DFT results

| Compound | Symmetry | Case | Method | Result |
|---|---|---|---|---|
| In2O2ClBr | Pmm2 | +0.75% shear strain between [100] and [001] | LDA | energy difference ΔE with respect to the unstrained lattice 0.054 meV per atom; τ_shear 0.114 GPa |
| BaSiO₃ | Amm2, orthorhombic | (001) in-plane biaxial strain of -2% | RPBE | energy difference ΔE with respect to the unstrained lattice 7.446 meV per atom; mean in-plane stress σ∥ (positive = tensile) -4.335 GPa |